- NbAlPb2O6 (Fm-3m), +2.4% strain applied along the [110] axis: optB88-vdW calculated minimum direct band gap 2.498 eV
- C8H8Br4 (P21/c), external pressure of 2 GPa: MS1 calculated minimum direct band gap 3.904 eV
- Nb2Se3 (P21/m), under biaxial strain of +3.6% in the (100) plane: DFT-r2SCAN first-shell Se bond distance (max.) 3.150 Å, (100) out-of-plane strain -2.045 %
- HfRb4S4 (I-42m), external pressure of 4 GPa: DSH calculated minimum direct band gap 5.364 eV
- CdBa2N2 (I4/mmm), -0.5% strain applied along the [110] axis: GLLB-SC calculated minimum direct band gap 1.589 eV
- Pb5Se4Te (I4/m): DFT-r2SCAN ΔEf -0.6 eV per atom
- PdHf2Si2 (C2/m), constrained to the Hf2CoSi2 lattice: DFT-r2SCAN mean nearest-neighbour (NN) spacing 2.447 Å, mean bond length between the Pd site and its 4 nearest neighbours 2.374 Å
- InAlCu2O4 (R-3m): DFT-HSE06 bulk modulus K 154 GPa
- BiPt6Sc (P4/mmm): DFT-HSE06 mean density of states in a window of roughly ±0.2 eV centred on EF 0.224 states/eV per atom
- AlSiO3 (P-31m), -2% strain applied along the [1-100] axis: HSE06+BSE (remark: doubtful: the reference from which the result counts may be unsound) lowest direct exciton binding energy 1.407 eV
- Cu2AgFe (I-4m2): DFT-PBEsol mean density of states in a window of roughly ±0.2 eV centred on EF 0.803 states/eV per atom, mean carrier speed at the Fermi energy 3.205 10⁵ m/s, degree of spin polarisation around EF -63.96 %, highest spin moment of any atom 2.810 μB, magnetocrystalline anisotropy per atom (positive favours an easy axis over an easy plane) 0.130 meV atom⁻¹, E_MCA/V (easy axis positive) 1.623 MJ/m³
- Nb3Pb2CaO9 (P-3m1): DFT-PBEsol ΔEf -2.4 eV per atom